DFT results

We ran HSE on a monoclinic ordered Mg₀.₁₂₅Zn₀.₈₇₅O(001) slab [Cm] (outermost layer Zn₂O₂, subsurface Zn₂O₂ and MgZnO₂, from the bulk band edges) and found that its electron affinity is 4.24 eV.
We ran r²SCAN on the (010) surface of Zn2InPN4 [Pmn21] (ending in Zn2N2 over N, from the bulk band edges) and found that its electron affinity is 3.62 eV.
When the (102) surface of TeF4 [P212121] (ending in F over 2 F, F and Te2F3, from the bulk band edges) is calculated with HSE, the electron affinity is 3.18 eV.
When an orthorhombic ErPS(001) slab [Pnma] (outermost layer 2 S, subsurface Er, from the bulk band edges) is calculated with HSE (remark: 4f levels left out), the electron affinity is 5.17 eV.
When the (100) surface of Hg3Te2Br2 [I213] (ending in half a plane of Br over half a plane of Hg, half a plane of Br and Hg, from the bulk band edges) is calculated with HSE, the electron affinity is 4.44 eV.
When a monoclinic VSrHTeO₆(10-1) slab [P2₁/c] (outermost layer O, subsurface O (out of VO), Sr (out of SrO), O (out of SrO), Te, V (out of VO), HO and O, from the bulk band edges) is calculated with HSE, the electron affinity is 2.33 eV.
We ran r²SCAN on a monoclinic Ti₃Zn₂O₈(110) slab [C2/m] (outermost layer O, subsurface O and Zn, from the bulk band edges) and found that its electron affinity is 4.23 eV.
When the (101) surface of Be2SnGeP4 [I-4] (ending in half a plane of P over Be, from the bulk band edges) is calculated with r²SCAN, the electron affinity is 3.78 eV.